amorphous gallium zinc oxide with an atomic Ga:Zn ratio of 5:1, Ga atom (with a share of the trapped electrons; neighbours O at 1.86, 1.87 and 1.94 Å; nearest metal Ga at 2.41 Å; 3.94 Å from the defect) at interstitial H (charge -1; as a hydroxyl; nearest metals Ga at 2.4 Å, Ga at 2.5 Å, Ga at 2.6 Å, Ga at 3.1 Å and Ga at 3.2 Å); r2SCAN (remark: such values missed their lab check; a learned potential made the glass; metals trap two of the electrons; includes a lasting rearrangement of the glass); quadrupole coupling C_Q of ⁷¹Ga -18.1 MHz; field-gradient asymmetry η 0.33
elementary step MoO2I* + * → MoOI* + O* on Mo5Si3(110) with Si termination; harmonic transition-state theory on rev-vdW-DF2 (remark: this method missed its lab check on barriers; the saddle has no imaginary mode on a rigid slab); log10 of the forward rate constant in s⁻¹ (200 °C) 8.4; log10 of the forward rate constant in s⁻¹ (300 °C) 9.3; log10 of the forward rate constant in s⁻¹ (400 °C) 9.9; log10 of the backward rate constant in s⁻¹ (300 °C, per site at unit coverages) 5.4
Al3O3N with an amorphous structure, reaction Al-O + HCl → Al-Cl + H-O of one molecule with one Al-O bond, at one 1.76 Å bond picked as typical, with the attacked Al bonded to 2 O and 2 N, and the leaving O to 3 Al at angles of 93° and 137° to the bond, at the transition state; r2SCAN+rVV10 (remark: a learned potential made the glass; other bonds change too; the attacked bond doesn't fully break); imaginary wavenumber with the rest of the glass held still 349 cm-1; distance from the attacked Al to the leaving O 1.82 Å; distance from the attacked Al to the molecule's Cl 2.71 Å; distance from the molecule's Cl to the transferred H 1.34 Å; distance from the leaving O to the transferred H 1.55 Å
monoclinic ZrO2 (P2_1/c), Ge–La complex (Ge_{Zr}–La_{Zr}), charge 0, spin 1/2, about C1 symmetry, nucleus: Zr with 7 O at 2.06 to 2.21 Å, 2.18 Å from the atom with the most spin; HSE06 (remark: a lower, rearranged state exists; the isotropic part lacks core polarization); axial ⁹¹Zr hyperfine coupling b (A∥ = a + 2b) 0.35 MHz
bare Si(100), with buckled dimers (p(2×2)), gain peak (mostly the antisymmetric C-H stretch of CH3 bonded to N; the lower in wavenumber of 2 such) in the infrared difference spectrum (after less before, reacting groups only, field normal to the surface, 20 cm-1 line width) of the step HfCp(NMe2)3 → Hf(C5H5)(NMe2)2* + NMe2*, 1.2 nm² cell; r2SCAN+rVV10 (remark: the product may have lower forms); harmonic wavenumber 3038 cm-1
Cl diffusion along the coincidence interface of Rh(111) with N-terminated TiN(111), matched at 16:13 surface cells, rotated by 13.9°, TiN strained by -0.4% and -0.4%; r2SCAN (remark: this method missed its lab check; an idealized interface); energy of the substitutional Cl above the most stable state of Cl there 0.06 eV; energy of the pair of substitutional Cl and a vacancy on Rh sites above the most stable state of Cl there 0.00 eV
gaseous TaF5(OMe2), name: (dimethyl ether)pentafluorotantalum; binary-encounter-Bethe (BEB) theory on G0W0 levels//ωB97X-D3(BJ) (remark: not checked against measurements); peak total electron-impact ionization cross section 16.8 Å²; electron energy at the peak of the ionization cross section 103 eV
HfCp(NMe2)3 adsorbed on hydroxylated β-Ga2O3(010), with 5.8 terminal OH and 5.8 bridging OH per nm², coverage 0.73 per nm², reacted: HfC11H25N3 (with H2 from the surface, on O); ωB97M-V//r2SCAN+rVV10 (remark: not checked against measurements; other products may be lower); reactive adsorption energy from the gas (negative if exothermic) -2.73 eV
amorphous SiO2 with one OH group per six Si atoms (Si36O75H6 model), reaction Si-OH + HBr → Si-Br + H2O of one molecule with one Si-OH bond, 3-bond average, typical sites; rev-vdW-DF2 on r2SCAN+rVV10 geometries (remark: barely checked against measurements; the glass is a bond-switching model; probably about 0.2 eV too low, to judge by coupled cluster on molecules; a higher saddle may lie on the way; at some sites a higher saddle may lie on the way); activation barrier (from the molecule's lowest state beside the bond) 0.99 eV
amorphous In-Ga-Zn oxide (In:Ga:Zn = 1:3:2), Ga atom (with a share of the trapped electrons; neighbours O at 1.84, 1.95 and 2.05 Å; nearest metal Zn at 2.45 Å; 1.38 Å from the defect) at an O vacancy (charge 0; the missing O was bonded to 1 Ga and 3 Zn; nearest metals Zn at 1.2 Å, Ga at 1.4 Å, Zn at 3.0 Å, Zn at 3.2 Å and Ga at 3.2 Å); r2SCAN ΔSCF (remark: not checked against measurements; a learned potential made the glass; includes a lasting rearrangement of the glass); core-level Ga 2p binding-energy shift (relative to its element's mean in the defect-free film) -0.65 eV
amorphous gallium zinc oxide with an atomic Ga:Zn ratio of 1:2, O atom (bonded to 1 Ga and 2 Zn at 1.79 to 1.96 Å) (the higher in coupling of 2 such), quenched sample no. 6, free of defects; HSE06 on r2SCAN geometries (remark: such values missed their lab check; a learned potential made the glass); quadrupole coupling C_Q of ¹⁷O 5.16 MHz
(V_O + 2H) defect near the interface of Al2O3 with the GaN(0001) substrate, interface 1, GaN (0001) (Ga face)/amorphous Al2O3, d = 2.7 Å into the Al2O3; r2SCAN (remark: one site in one model; includes a wider rearrangement of the stack; a lower structure may be missing; the passivant doesn't stay bonded at the defect; not checked against measurements); binding energy (positive if bound) relative to 2 separate atoms of interstitial H 5.1 Å into the amorphous Al2O3 (Fermi level at the VBM of GaN) -4.02 eV